dehydroxylated α-quartz SiO<sub>2</sub>(0001) with siloxane bridges, etch step (*O)2SiF2 + HF(g) + H2O(g) → (*O)SiF3 + *OH + H2O(g) (HF breaking the Si-O back bond, with H2O as the proton's relay; once the site has reacted with 2 HF), simulation box with 1.44 nm² in-plane area by rev-vdW-DF2//r2SCAN+rVV10 (remark: not checked against measurements; a better way to the gas may need less) -> desorption energy of the gas-phase product 0.59 eV
single Ru adatom at an A step (with a square microfacet), with Ni in every third site of its edge, of Ru(0001) by transition-state theory on RPBE with PBEsol's prefactor (remark: the same calculation in r2SCAN+rVV10 missed its lab check on barriers; functionals disagree on its spin; the added element's arrangement is assumed) -> single-path rate of terrace migration by hopping at 25 °C 1.7 s⁻¹, single-path rate of terrace migration by hopping at 100 °C 510 s⁻¹, single-path rate of terrace migration by hopping at 250 °C 340000 s⁻¹, single-path rate of terrace migration by hopping at 400 °C 1.2e+07 s⁻¹
ZrSi<sub>2</sub> (zirconium disilicide) in Cmcm, no. 63, Cl interstitial, preferred site, Cl from HCl with H<sub>2</sub> evolution by PBEsol on rescaled r2SCAN geometries (remark: not checked against measurements) -> energy of solution ΔE<sub>sol</sub> (ZPE not included) 4.79 eV, ZPE-corrected solution energy (ZPE from r2SCAN) 4.79 eV
interstitial H near the interface of amorphous Al2O3 on ZnO(11-20), d = 2.3 Å from interface 1 into ZnO, 1 O bond(s) for q = +1, 2 Zn bond(s) for q = -1 by HSE06 (remark: one site in one model; one charge is only metastable; this method missed its lab check) -> +1/0 CTL relative to the ZnO VBM 5.27 eV, (+1/0) charge transition level below the CBM of ZnO -2.75 eV, (+1/0) charge transition level above the a-Al<sub>2</sub>O<sub>3</sub> VBM 5.01 eV, trap level (+1/0) below E<sub>C</sub> of a-Al<sub>2</sub>O<sub>3</sub> 0.43 eV, +1/-1 CTL relative to the ZnO VBM 3.40 eV, (+1/-1) charge transition level below the CBM of ZnO -0.88 eV
baddeleyite (zirconia), defect pair of C substituting for O and Hf substituting for Zr, defect charge +1, S = 1/2, O position (3 × Zr, d<sub>avg</sub> = 2.09 Å), ~C1 point symmetry by PBEsol on HSE06 geometries -> N↑ − N↓ summed over all C atoms 0.64 electrons, N↑ − N↓ summed over all Hf atoms 0.02 electrons, N↑ − N↓ summed over all O atoms 0.25 electrons, N↑ − N↓ summed over all Zr atoms 0.09 electrons
amorphous SiO<sub>2</sub> film on a monolayer of MoS<sub>2</sub>, Mo atom (bonded to 5 S at 2.35 to 2.39 Å; 2.3 Å from the defect's centre; 3.0 Å into the monolayer MoS2 from the other interface) at an S vacancy (charge 0; 1.5 Å into the monolayer MoS2 from the interface) in a stack by HSE06 on HSE06+D3(BJ) geometries (remark: one small model of the interface; includes a wider rearrangement of the stack; atoms move off their sites) -> Mo IAO charge (ground state) 0.38 e
alpha-alumina in R-3c, no. 167, As substituting for Al, net magnetization 0 μB (q = +2), 1 μB (q = +1) by HSE06 (remark: one charge is never the lowest (negative U)) -> offset ΔQ of the potential energy curve minima for charge states +2 and +1 1.66 amu^½ Å, maximum atomic displacement between charge states +2 and +1 0.17 Å
gas-phase silylation SiH(N(CH3)2)3 + Si2H6 → CH3N(CH3)SiH(SiH3)N(CH3)CH3 + SiH3N(CH3)2 by PBE0-D3(BJ)//ωB97X-D3(BJ) (remark: not checked against measurements) -> ΔH‡ (298 K, singlet path, vs. separated reactants) 154.7 kJ mol⁻¹
elementary step CH<sub>3</sub>CHCHC* + * → CH<sub>2</sub>CHCHC* + H* on Ni<sub>2</sub>Al<sub>3</sub>(10-11) with Al termination by RPBE//rev-vdW-DF2 -> energy barrier for the surface reaction from the adsorbed initial state 1.31 eV
cubic yttrium oxide in Ia-3, no. 206, defect pair of Ca substituting for Y and the H interstitial, defect charge 0, C1 point symmetry by PBEsol at r2SCAN's lattice -> H-O bond distance at the defect site 1.002 Å, H...O separation between the hydrogen of the defect and the closest acceptor it points towards 1.924 Å
surface reaction cyclo[CH(SiCl<sub>2</sub>)CHCHCHCH]* → (C5H5)* + SiCl<sub>2</sub>* over the Si/Ti-terminated (0001) plane of Ti<sub>5</sub>Si<sub>3</sub> by harmonic transition-state theory on optB88-vdW//rev-vdW-DF2 (remark: the same calculation in rev-vdW-DF2 missed its lab check on barriers; the program warned about an electronic state; the saddle has no imaginary mode on a rigid slab; the barrier may be too low, as DFT didn't follow the whole path) -> log₁₀ of the forward rate constant k<sub>f</sub> (s⁻¹) at 200 °C 11.4, log₁₀ of the forward rate constant k<sub>f</sub> (s⁻¹) at 300 °C 11.7, log₁₀ of the forward rate constant k<sub>f</sub> (s⁻¹) at 400 °C 11.9, common logarithm of the rate constant of the back reaction in s⁻¹ per site, at 300 °C and unit coverages 0.6
lone W adatom on biaxially stretched single-layer WS<sub>2</sub> (1.5% tensile strain) by r2SCAN+rVV10 (remark: this method missed its lab check on barriers; the adatom is metastable, as it's lower once it enters or rearranges the surface) -> activation energy for adatom hopping along the easiest direction 0.399 eV
adsorbed Si<sub>2</sub>H<sub>6</sub> on the Ni-terminated δ-phase Ni<sub>2</sub>Si(100) slab (lattice parameters b < a < c) with a preadsorbed PF<sub>3</sub> coverage of 2.9 nm⁻², slab area 1.05 × 10⁻¹⁴ cm² per cell by rev-vdW-DF2 (remark: the layer rearranges into a higher form than its reference, and a lower one may exist; it may split as it lands) -> shortest interfacial Si–Ni bond, adsorbate Si to surface Ni 2.29 Å, shortest interfacial H–Ni bond, adsorbate H to surface Ni 1.56 Å, longest Si-H bond length in the adsorbate 1.76 Å, r(Si–Si) within the adsorbate 2.36 Å
ZrSiO<sub>4</sub> (zirconium silicate) in I4<sub>1</sub>/amd, no. 141, In substituting for Si, chemical potentials referenced to the elemental phases by r2SCAN with HSE06 band edges (remark: not converged with the cell's size; not checked against measurements) -> ΔH<sub>f</sub> (E<sub>F</sub> = E<sub>VBM</sub> + E<sub>g</sub>/2) 6.67 eV, energetically most favorable charge state, Fermi level halfway between VBM and CBM -1 e
gaseous NbO(OH), name: hydroxooxoniobium by G0W0@ωB97X-D3(BJ)//ωB97X-D3(BJ) (remark: not checked against measurements) -> vertical ionization energy from occupied level 1 (counted from the HOMO, degenerate levels as one) 7.5 eV, vertical ionization energy from occupied level 2 (counted from the HOMO, degenerate levels as one) 7.7 eV, vertical ionization energy from occupied level 3 (counted from the HOMO, degenerate levels as one) 11.7 eV, vertical ionization energy from occupied level 4 (counted from the HOMO, degenerate levels as one) 11.9 eV, vertical ionization energy from occupied level 5 (counted from the HOMO, degenerate levels as one) 12.5 eV, vertical ionization energy from occupied level 6 (counted from the HOMO, degenerate levels as one) 12.8 eV
amorphous In-Zn oxide (In:Zn = 1:1), O atom (neighbours Zn at 2.02 Å (which has 5 O), In at 2.17 Å (5 O), In at 2.18 Å (5 O), Zn at 2.29 Å (4 O); 2.66 Å from the defect) at an O vacancy (charge 0; the missing O was bonded to 2 In and 2 Zn; nearest metals In at 1.7 Å, In at 2.0 Å, Zn at 2.1 Å, Zn at 2.5 Å and In at 3.6 Å), 1 eV broadening, energy scale calibrated to ZnO's measured peak by r2SCAN with a full core hole (remark: not checked against measurements; a learned potential made the glass) -> oxygen K-edge photoabsorption cross section at peak 1 of 2 0.99 Mb, O K-edge XAS intensity at the top of peak 2 of 2 (as a cross section) 0.79 Mb
β-Si<sub>3</sub>N<sub>4</sub>(0001) (NH<sub>2</sub>: 6.0 nm⁻², NH: 6.0 nm⁻²), band of the bend of NH bonded to Hf and Si (one mode per cell) at the reacting site after the step N-H* + N-Hf(NH2)3* → (N)2Hf(NH2)2* + NH3 (earlier: HfCl4 binds at N-H and loses Cl as HCl, then NH3 replaces the grafted group's Cl with NH2, releasing HCl (three times)), computational cell 1.5 nm² in area by rev-vdW-DF2 (remark: such values missed their lab check in r2SCAN+rVV10; the product may have lower forms) -> band position (harmonic approximation) 1018 cm⁻¹
amorphous oxide of Ga and Zn in the atomic ratio 5:1, Ga atom (bonded to 4 O; to 5 O without the defect; 3.85 Å from the defect) at an O vacancy holding two H (charge 0; as two H on metals; the missing O was bonded to 3 Ga; nearest metals Ga at 1.9 Å, Ga at 2.1 Å, Ga at 2.6 Å, Ga at 3.0 Å and Ga at 3.4 Å) by LAK on r2SCAN geometries (remark: such values missed their lab check; a learned potential made the glass) -> ⁷¹Ga NMR quadrupolar coupling parameter C_Q 28.8 MHz
Si(110), with one H on each top Si atom, etch step (*Si)Si(OH)3 + H2O(g) + H2O(g) → *SiH + H2O(g) + Si(OH)4(g) (H2O breaking the last Si-Si back bond, with a second H2O as the proton's relay; once the site has reacted with 2 H2O), 1.25 nm² cell by HSE06-D3(BJ)//r2SCAN+rVV10 (remark: not checked against measurements) -> E<sub>coads</sub> (both molecules before reaction, negative when bound) -0.99 eV
a regular Si-Si bond with added H and NH2 near the interface of nitrided SiO2 on Si(001), 1.2 Å into the Si from interface 1 by HSE06 (remark: one site in one model; shallow levels aren't counted; a lower structure may be missing) -> single stable charge state over the full range of E<sub>F</sub> in the Si gap 0.00 e
the reaction MoO2I2* + B* → MoO2I* + BI* on Mo(321) precovered with 16.2 B per nm², 1.11 nm² cell by harmonic transition-state theory on optB88-vdW//rev-vdW-DF2 (remark: the same calculation in rev-vdW-DF2 missed its lab check on clean surfaces' barriers; it may split as it lands; the search may have missed a lower arrangement of the layer; may be too fast, as any rise to the separated fragments isn't counted) -> log10 of the forward rate constant in s⁻¹ at 200 °C, per site at unit coverages 6.7, log10 of the forward rate constant in s⁻¹ at 300 °C, per site at unit coverages 7.8, log10 of the forward rate constant in s⁻¹ at 400 °C, per site at unit coverages 8.6
gas-phase TS for protolytic formation of WO(CH<sub>3</sub>O)<sub>4</sub> from WO(CH<sub>3</sub>O)<sub>3</sub>Cl and CH<sub>3</sub>OH with release of HCl, on the singlet surface by ωB97X-D3(BJ) -> breaking W–Cl bond length 3.16 Å, MBO of the breaking W–Cl bond 0.25, breaking H–O bond length 1.44 Å, MBO of the breaking H–O bond 0.20, incipient W–O bond distance 2.00 Å, Mayer bond order (MBO) of the W–O bond being formed 0.73
anatase (titanium dioxide), Sc substituting for Ti, charge 0, spin 1/2, about C2v symmetry, nucleus: O with 3 Ti at 1.92 to 2.00 Å, 2.69 Å from the atom with the most spin, mean of 4 alike by r2SCAN on HSE06 geometries (remark: a lower, rearranged state exists) -> quadrupolar coupling constant χ of oxygen-17 -1.04 MHz, Voronoi atomic spin population ρ 0.050 electrons
dissociation of adsorbed AlH(CH<sub>3</sub>)<sub>2</sub> into adsorbed Al(CH<sub>3</sub>)<sub>2</sub> and H on Al/Sc-terminated Al<sub>3</sub>Sc(111) with 8.6 preadsorbed Br atoms per nm², slab area 1.16 × 10⁻¹⁴ cm² per cell by r2SCAN+rVV10//rev-vdW-DF2 (remark: this method puts whole depositions too far uphill; the layer rearranges into a higher form than its reference, and a lower one may exist; an adsorbed state may be short-lived) -> Δ<sub>r</sub>E for separately adsorbed species -0.63 eV